Computed values

With r2SCAN+rVV10, we obtain for a surface Al atom (bonded to 6 Ni and 4 Al, and to N of the adsorbate; level with the adsorbate-free surface's top heavy atom; one of 2 alike) beside adsorbed atomic N on bare NiAl(110) (coverage 1.08 per nm²) (remark: a bond of the surface opens) a distance from Al to its nearest bonded Ni neighbour of 2.47 angstrom, a longest Al–Ni bond length of 2.65 angstrom, an Al-Al bond length (min) of 2.79 angstrom, a max. Al-Al bond distance of 3.00 angstrom and a length of the Al-N bond to the adsorbed species of 1.94 angstrom.